OH-terminated anatase TiO₂(001) (4.7 terminal OH nm⁻²), Ti atom (in C7H11NTi; bonded to N and 5 C, and to 2 O of the surface) of the adsorbed product of the step O-H* + O-Ti(C5H5)(NMe2)2* → (O)2Ti(C5H5)(NMe2)* + HNMe2 (earlier: TiCp(NMe2)3 binds at O-H and loses NMe2 as HNMe2), 0.78 nm⁻² coverage / HSE06 ΔSCF on r2SCAN+rVV10 geometries (remark: its lab check passed, but had no case like this; the real surface's full reconstruction is left out; the product may have lower forms; less sure for a transition metal in a compound) / Ti 2p3/2 CLS relative to the substrate component: -1.96 eV
bare C54-phase TiSi₂(001), surface Ti atom (bonded to 8 Si, and to Cl and Mo of the adsorbate; level with the adsorbate-free surface's top heavy atom; one of 2 alike) beside reacted MoCl5 (split into Cl3Mo (on Si and Ti) and 2 × Cl (on Ti)), 0.64 nm⁻² coverage / RPBE ΔSCF on r2SCAN+rVV10 geometries (remark: its lab check passed, but had no case like this; the thin slab distorts; the surface is metastable, as it has a lower form; may be in another magnetic state; other products may be lower; may include a change of magnetic state) / Ti 2p3/2 CLS relative to the substrate component: 0.49 eV